Computed values

Cu2NbV3(PO4)6 (space group P1, no. 1); r²SCAN+U; volume 12.8 Å³/atom
Co10Ge3O16 (space group R-3m, no. 166); r²SCAN+U; electron mass (in the ab plane) 0.33 m_e; electron mass (along c) 0.39 m_e
V6InGe (space group Pm-3, no. 200); r2SCAN meta-GGA; states at the Fermi level 0.88 per eV per atom
Zn2TeF8 (space group C2/m, no. 12); r2SCAN meta-GGA; electrons per atom (filled shells, Zn 3d) 10; band centre from the valence band top (filled shells, Zn 3d) -4.27 eV; electrons per atom (filled shells, Te 5s) 1.8; band centre from the valence band top (filled shells, Te 5s) -8.28 eV; electrons per atom (filled shells, Te 5p) 1.3; band centre from the valence band top (filled shells, Te 5p) -6.51 eV